DFT results

crystal & symmetry & theory & remark & optical absorption edge at 1 μm⁻¹ (direct transitions only) [eV] & calculated excess of the optical onset over the energy gap [eV] & optical absorption edge at 10 μm⁻¹ (direct transitions only) [eV] & 589 nm absorption coefficient due to k-conserving transitions [per μm] & η$_{max}$ of an ideal 0.5 μm thick solar cell (direct transitions only) [%] \\
\hline
KIF$_2$ & R$\bar{3}$m & r2SCAN shifted to the HSE06 gap & - & 6.06 & 2.99 & 6.45 & 0.00 & 0.0 \\
Rb$_4$SiO$_4$ & P$\bar{1}$ & r2SCAN shifted to the HSE06 gap & - & 5.21 & 1.03 & 5.63 & 0.00 & 0.0 \\
Na$_2$MgB$_4$N$_4$H$_{20}$ & I4$_1$/a & r2SCAN shifted to the HSE06 gap & - & 6.86 & 0.33 & 7.46 & 0.00 & 0.0 \\
Cs2RbTlI4 & P2/m & r2SCAN shifted to the HSE06 gap with spin–orbit coupling & - & 3.89 & 0.06 & 4.11 & 0.00 & 0.1 \\
C8H5F3N2 & P32 & r2SCAN+rVV10 shifted to the HSE06 gap & - & 4.17 & 0.00 & 4.19 & 0.00 & 0.0 \\
K2YNb5O15 & P4/mbm & r2SCAN shifted to the HSE06 gap & - & 3.98 & 0.68 & 4.34 & 0.00 & 0.1 \\
SrSO$_3$ & Pnma & r2SCAN shifted to the HSE06 gap & - & 6.26 & 0.02 & 6.41 & 0.00 & 0.0 \\
ErAc$_2$ScO$_6$ & P2$_1$/c & r2SCAN shifted to the HSE06 gap & 4f levels left out & 6.34 & 0.22 & 6.62 & 0.00 & 0.0 \\